Task: estimate the r2SCAN meta-GGA result for rhombohedral La₂YH₆F₃ (R3̄m, #166).
Answer: bulk modulus 62 GPa

Task: estimate the LDA (VWN) result for tetragonal ordered Zr₀.₅Ti₀.₅N (110) (P4/mmm, #123) (d_slab = 6.6 Å) (remark: doubtful: it includes the strain energy of another functional's geometry).
Answer: surface energy 1.7 J/m2

Task: estimate the HSE06@PBE result for the (100) surface of TlGaTe2 (I4/mcm) (12.5 Å film).
Answer: ionization energy 5.7 eV

Task: estimate the DFT (PBE) result for CaGa2GeTe (P63mc).
Answer: shear modulus (Hill average) 24.69 GPa, Young's modulus (Hill average) 61.29 GPa, elastic constant C11 81.60 GPa, elastic constant C12 21.96 GPa, elastic constant C13 20.65 GPa and elastic constant C33 67.09 GPa

Q: What does DFT (PBE) give for the (100) surface of HfCoNiSi2 (I-4m2) (5.5 Å film)?
A: The density of states within about 0.2 eV of the Fermi level is 0.981 states/eV per atom.

Q: What does DFT (PBEsol) give for tetragonal Fe₃Co₅Pt₂ (P4/mmm, #123)?
A: The density of states within about 0.4 eV of the Fermi level is 0.901 states/eV per atom, the spin polarisation near the Fermi level is -55.71 % and the largest spin moment on one atom is 2.737 μB.

Q: What does DFT (PBE) give for the (10-10) surface of silver subfluoride (Ag2F) (P-3m1) (7.6 Å film)?
A: The density of states within about 0.2 eV of the Fermi level is 0.134 states/eV per atom.

Q: What does DFT (PBE) give for the (010) surface of MnIrSi (Pnma) (5.8 Å film)?
A: The surface energy is 2.1 J/m2.

Q: What does DFT (PBE) give for a neutral Li antisite on the Na site in tetragonal Na₄Li₂MnCl₈ (I4/mmm, #139) (30-atom host supercell)?
A: The net spin moment of the cell is 10 μB and the largest spin moment on one atom is 4.376 μB.

Task: estimate the DFT (PBE) result for orthorhombic ordered PtGe₀.₅Si₀.₅ (Pmn2₁, #31).
Answer: lattice constant a 3.653 Å, lattice constant b 5.807 Å, lattice constant c 6.078 Å, density 12.64 g/cm³, mean distance to the nearest neighbour 2.482 Å and shortest distance between two atoms 2.439 Å

Task: estimate the RPBE result for orthorhombic Ta₂O₅ (Cmmm, #65).
Answer: computed widest gap near the Fermi level 2.117 eV and computed gap between filled and empty levels 2.117 eV
When Ta2O5 (phase not stated) is measured, the band gap is 3.9 eV.

Task: estimate the LAK result for a two-dimensional crystal of trigonal ZrSn₃Se₈ (P3̄m1, #164) (2 ML).
Answer: ionization energy 6.4 eV